DFT results

3C-SiC in F-43m, Ni on Si's site, charge -1, 3 unpaired electrons; r2SCAN + T-matrix (remark: not checked against measurements; the defect's scattering is probably a little low; a weak resonance can come from the cell's size; leaves out scattering by the defect's spin or reorientation); phonon-scattering resonance frequency f_res: 5.9 THz